At the r²SCAN with HSE06 band edges level, Y-site Zr (ZrY) in YAG (Y3Al5O12) in Ia-3d, cubic (remark: a charge may not be stable; the carriers may be the host's own; this method missed its lab check) shows a lowest stable charge state q of -1 e. At the DD-RSH-CAM level, Mo-site In (InMo) in 3R-MoS2 (remark: a charge may not be stable; this method missed its lab check) shows a lowest stable charge state q of -3 e. According to DD-RSH-CAM, W-site Cd (CdW) in 2H-WSe2 has a lowest stable charge state q of -2 e. At the r²SCAN+rVV10 with HSE06 band edges level, interstitial Ti (Ti_i) in InSb (remark: a lower state may be missing; a further charge may be stable; this method missed its lab check) shows a lowest stable charge state q of 0.00 e. At the HSE06 level, H on As's site in zinc-blende GaAs in F-43m (remark: a charge may not be stable) shows a lowest stable charge state q of -2 e. At the HSE06 level, In-site Rh (RhIn) in ZnInGaO4 in R3m, rhombohedral shows a lowest stable charge state q of 0.00 e. According to HSE06, Hf-site Sc (ScHf) in monoclinic HfO2 (remark: not checked against measurements) has a lowest stable charge state q of -1 e. At the HSE06 level, C-site Nb (NbC) in 4H-SiC (on the 2a site with 4 Si neighbours at a mean 1.89 Å) (remark: a further charge may be stable) shows a lowest stable charge state q of -1 e. According to HSE06, W-site Bi (BiW) in 2H-WS2 in P6_3/mmc, hexagonal (remark: a charge may not be stable; this method missed its lab check) has a lowest stable charge state q of -2 e. According to r²SCAN with HSE06 band edges, interstitial Cu in cubic Sc2O3 in Ia-3 (remark: a further charge may be stable; a lower state may be missing; the guest may have taken a host atom's site; a charge may not be stable) has a lowest stable charge state q of -1 e. At the r²SCAN with HSE06 band edges level, Ge-site Ag (AgGe) in zinc-blende GeSi (remark: a charge may not be stable; a further charge may be stable) shows a lowest stable charge state q of -2 e.